## tetragonal AgAl2AuTe4 (I-4, tetragonal)
r²SCAN+rVV10 results
Au-site Vzz: 4.44 ×10²¹ V/m²
ηQ(Au): 0.00
magnitude of the Au quadrupole coupling constant: 58.8 MHz
highest-frequency Au NQR line: 29.4 MHz

## triclinic F2NaO2 (P-1, triclinic)
r²SCAN+rVV10 shifted to the HSE06 gap results
real refractive index (589 nm): 3.10

## CoCN2 (P63/mmc), at 300 K
r2SCAN results
cutoff frequency for 50% of the phonon heat transport in 100 nm grains: 116 cm⁻¹
cutoff frequency for 90% of the phonon heat transport in 100 nm grains: 256 cm⁻¹

## orthorhombic MnNiZn (Imm2, orthorhombic)
r²SCAN+SOC results
magnetocrystalline anisotropy constant: 0.65 MJ/m³
magnetic anisotropy energy (MAE): 0.077 meV per magnetic atom
magnetic anisotropy field HK: 1.2 T
κ (magnetic hardness): 0.69
theoretical maximum energy product: 344 kJ/m³

## Ni(001) on SiO2(111) (α-cristobalite structure)
r²SCAN+rVV10 with HSE06 band edges results
Schottky barrier Φn: 4.41 eV
observed: Ni on SiO2 (amorphous): Schottky barrier for electrons 3.65 eV (film, metal Fermi level to oxide conduction band edge)

## monoclinic Cs2Np2PbSe6 (C2/m, monoclinic)
r²SCAN+rVV10 results
average net Bader charge per Cs atom: 0.80 e
average net Bader charge per Pb atom: 0.95 e
average net Bader charge per Np atom: 1.91 e
average net Bader charge per Se atom: -1.06 e

## monoclinic BiFeO (P2/c, monoclinic)
r²SCAN+rVV10 results
Fermi-level density of states: 0.27 per eV per atom

## tetragonal Ba2O5Ru (P4/mmm, tetragonal)
r2SCAN results
Néel temperature TN: 79 K
asymptotic Curie temperature: -25 K
max. magnon speed: 23 km s⁻¹
lowest magnon velocity: 7.8 km s⁻¹

## rhombohedral Co3Mn4 (R-3, rhombohedral)
r²SCAN+SOC results
magnetocrystalline anisotropy constant: -0.025 MJ/m³
magnetic anisotropy energy (MAE): -0.0019 meV per magnetic atom

## Ti3MoIr2 (Cmmm)
r2SCAN results
magnitude of the Ir quadrupole coupling constant: 362 MHz
highest-frequency Ir NQR line: 181 MHz

## monoclinic O9Te2V2 (P2_1/c, monoclinic), Te self-interstitial, optimal growth conditions for forming the defect
r²SCAN with HSE06 band edges results
defect formation energy at the valence band maximum (q = +1): 1.24 eV

## Ca4IrIn (P-1), 193Ir Mössbauer spectrum
r2SCAN results
nuclear quadrupole splitting of Ir: -4.17 mm/s
Ir-site Vzz: -27.0 ×10²¹ V/m²
ηQ(Ir): 0.09

## tetragonal Cd2CuGaSe4 (I-42m, tetragonal)
HSE06+SOC results
Seebeck coefficient along a at zero doping and T = 900 K: -569 μV K⁻¹
thermopower S (undoped, c direction, 900 K): -523 μV K⁻¹

## trigonal SSb2Sn2Te4 (P-3m1, trigonal)
HSE06+SOC results
undoped electrical conductivity over relaxation time along the c axis at 900 K: 0.81 ×10¹⁸ per Ω m s

## Ga–In–Se glass (13 at.% Ga, 8 at.% In and 79 at.% Se)
r²SCAN with HSE06's shift results
computed Tauc-plot optical bandgap: 1.484 eV

## rhombohedral AuBa2Mg (R3m, rhombohedral)
r²SCAN+rVV10 results
ρ × λ (worst axis): 50.7 ×10⁻¹⁶ Ω m²

## tetragonal BaBiF6 (P4_2/mcm, tetragonal)
r²SCAN shifted to the HSE06 gap results
no(589 nm): 1.21
nc(589 nm): 1.61

## monoclinic Ba5O14V5 (C2/m, monoclinic)
HSE06 results
max. abs. magnetic moment per V atom (within atomic spheres): 1.86 μ_B

## tetragonal CrFSb2 (I4/mmm, tetragonal)
r²SCAN+SOC results
local orbital moment on Cr for spin quantisation along the c axis: -0.010 μ_B
orbital moment per Cr atom (M ∥ a): 0.004 μ_B

## 6R-CaSi2
r²SCAN+SOC results
remark: The undoped crystal's own electrons and holes change the coefficient by 10 μV/K or more up to 10²¹ per cm³ at 300 K, up to 10²¹ at 600 K and up to 10²¹ at 900 K, and the second set's often at heavier doping and lower temperature too. Those values, of which some even have their sign reversed, hang on the overlap, and on giving electrons and holes the same relaxation time. r2SCAN can close a real gap. HSE06 gives these bands no gap
thermopower S (undoped, c direction, 300 K): 9 μV K⁻¹
thermopower S (undoped, c direction, 600 K): 18 μV K⁻¹

## tetragonal Al3CoIr2 (P4/mmm, tetragonal)
r²SCAN+SOC results
magnetocrystalline anisotropy constant: 0.086 MJ/m³
magnetic anisotropy energy (MAE): 0.041 meV per magnetic atom

## fcc Au
r2SCAN results
interband part of Im ε(ω) at a photon energy of 2 eV: 0.46

## Sr2Ir2Ga3 (C2/m), 193Ir Mössbauer spectrum
r2SCAN results
nuclear quadrupole splitting of Ir: -4.57 mm/s
Ir-site Vzz: -27.5 ×10²¹ V/m²
ηQ(Ir): 0.69

## SbI3/Bi2Te2S heterobilayer
r²SCAN+rVV10 with HSE06 band edges results
remark: this method failed a lab check: barrier for holes
valence band offset (Bi2Te2S relative to SbI3): 0.852 eV

## K2Pb2TeS2 (C2/m)
r²SCAN shifted to the HSE06 gap+SOC results
computed E_onset − Eg: 0.14 eV
direct-transition absorption coefficient α(589 nm): 31 per μm

## Hf2Ni3Rh3 (Pmmm)
r²SCAN+SOC results
orbital moment per Hf atom (M ∥ a): -0.007 μ_B

## orthorhombic Ba3CrO6 (Cmc2_1, orthorhombic)
r2SCAN results
hole Fröhlich coupling constant: 11.4

## BaAg2SnS4 (I222), on the r2SCAN structure
G₀W₀@PBE results
computed VBM–CBM gap: 1.5 eV
observed: band gap 1.88 eV (orthorhombic, single crystal)

## monoclinic La4PtRu (C2/c, monoclinic)
r2SCAN results
Pt-site Vzz: -12.9 ×10²¹ V/m²
ηQ(Pt): 0.59

## amorphous Si3N4, interstitial C, mean over sites
HSE06 results
remark: this method missed its lab check in oxides; a learned potential made the glass; only 3 of 6 sites gave a value
vertical charge transition level above the VBM, charge -2 to -3: 4.70 eV
energy separation from the vertical -2 → -3 level up to the conduction band edge: -0.53 eV

## Tl3ErBr6 (C2)
r²SCAN+rVV10 results
remark: 4f levels left out
computed energy gap including spin-orbit interaction: 3.07 eV
computed Eg^dir (with SOC): 3.23 eV

## AlSb (F-43m)
revTPSS results
shear modulus of a randomly oriented polycrystal: 29.6 GPa
isotropic modulus of elasticity E: 75.0 GPa
Poisson's ratio of a randomly oriented polycrystal: 0.267
second-order elastic constant C11: 80.9 GPa
second-order elastic constant C12: 40.0 GPa
second-order elastic constant C13: 40.0 GPa
observed: shear modulus 31.1 GPa (zincblende, isotropic polycrystal average), Young's modulus 83 GPa (polycrystal, 298 K), Poisson's ratio 0.26 (polycrystal, 298 K), C11 89.39 GPa (sphalerite, 300 K, ultrasonic wave propagation), C12 44.27 GPa (single crystal, 300 K)